We ran DFT (r2SCAN) on a near-interfacial As-centered dangling bond in Al$_{2}$O$_{3}$-on-In$_{0.5}$Ga$_{0.5}$As(110) (back-bond atoms: 2 Ga, 1 In) (1.0 Å into the In0.5Ga0.5As from interface 1, the upper (110) face of In0.5Ga0.5As against Al2O3, total charge 0, reaction: As• + NH3 → As-NH2 + H) (remark: one path at one site in one model; the released atom ends up bonded, not free; an end point may not be fully relaxed; more than one step, with one saddle converged; not checked against measurements) and found that its TS energy referenced to the separated reactants, neutral dangling bond and gas-phase NH$_{3}$ is 1.92 eV.
When a near-interface Si dangling bond with three Si back-bonds at HfO$_{2}$/Si(001) (0.6 Å into the Si from interface 1, the upper (001) face of Si against HfO2, total charge 0, reaction: Si• + NH3 → Si-NH2 + H) is calculated with r²SCAN+rVV10 (remark: one path at one site in one model; the bonds that change differ from those named; the released atom ends up bonded, not free; not checked against measurements), the TS energy referenced to the separated reactants, neutral dangling bond and gas-phase NH$_{3}$ is 1.11 eV.
We ran r²SCAN+rVV10 on a Ge dangling bond backed by two Si and one Ge near the interface of SiO$_{2}$ on relaxed Si$_{0.25}$Ge$_{0.75}$(001) (1.4 Å into the Si0.25Ge0.75 from interface 1, total charge 0, reaction: Ge• + NH3 → Ge-NH2 + H) (remark: one path at one site in one model; the released atom ends up bonded, not free; an end point may not be fully relaxed; not checked against measurements) and found that its TS energy referenced to the separated reactants, neutral dangling bond and gas-phase NH$_{3}$ is 1.43 eV.
When a dangling bond on an In atom bonded to two P and one O, close to the interface of In-terminated InP(001) with Al$_{2}$O$_{3}$ (0.4 Å into the InP from interface 2, the lower cation-terminated (001) face of InP against Al2O3, total charge 0, reaction: In• + NH3 → In-NH2 + H) is calculated with DFT (r2SCAN) (remark: one path at one site in one model; the released atom ends up bonded, not free; not checked against measurements), the TS energy referenced to the separated reactants, neutral dangling bond and gas-phase NH$_{3}$ is 1.24 eV and the formation energy of the final state from the neutral dangling bond and gas-phase NH$_{3}$ is 0.49 eV.
When a silicon dangling bond with back bonds to two oxygen atoms and one silicon atom near the interface of SiO$_{2}$ with Si$_{0.75}$Ge$_{0.25}$(110) strained to match the silicon lattice (1.4 Å into the amorphous SiO2 from interface 1, total charge 0, reaction: Si• + NH3 → Si-NH2 + H) is calculated with r²SCAN+rVV10 (remark: one path at one site in one model; the bonds that change differ from those named; the released atom ends up bonded, not free; only one step of a longer route, starting from an intermediate; not checked against measurements), the TS energy referenced to the separated reactants, neutral dangling bond and gas-phase NH$_{3}$ is 0.07 eV.